a free-standing (111) film of 5 cation layers cut from polar orthorhombic (Pca21) ZrO2, polar axis c, with 1 × (O replaced by N on the positive face and H⁺ added on the negative face) per 46 Å² cell by LDA on r²SCAN+rVV10 geometries (remark: not checked against measurements) -> surface energy (mean of both faces, relative to the crystal and free NH3 and H2O at 0 K) 1.61 J m⁻², excess energy over the bulk monoclinic (P21/c) polymorph and free NH3 and H2O molecules at 0 K 500.4 meV per cation, ΔE_bulk of the parent phase relative to the m-phase (P21/c) 40.1 meV per cation, ΔE per added surface charge pair vs. the bare slab (NH3 consumed, H2O released, ΔE < 0 is favorable) 0.444 eV
a free-standing (211) film of 4 cation layers cut from antipolar orthorhombic (Pbca) HfO2, indexed on a 10.0 × 5.2 × 5.0 Å cell, bare by PBEsol on r²SCAN+rVV10 geometries (remark: not checked against measurements) -> surface energy (mean of both faces) 1.30 J m⁻², energy measured from that of the bulk P21/c monoclinic structure 495.4 meV per cation, ΔE_bulk of the parent phase relative to the m-phase (P21/c) 42.3 meV per cation, unsigned vacuum potential jump ΔV_vac between opposite faces 0.00 eV